{"compound": "single-silanol-terminated (101) surface of α-cristobalite SiO2 with a hydroxyl density of 4.9 nm⁻²", "system": "etch step (*CH2)SiF2(CH3) + HF(g) → *CH3 + SiF3(CH3)(g) (HF breaking the last Si-C back bond), computational cell spanning 1.63 nm² in the surface plane", "method": "rev-vdW-DF2//r²SCAN+rVV10", "remark": "r2SCAN+rVV10 missed its lab check on barriers", "barrier height ΔE‡ above the adsorbed pre-reaction complex [eV]": 1.79, "ΔE‡ measured from the separated reactants [eV]": 1.23, "energy barrier for the back reaction from the adsorbed product complex [eV]": 2.66}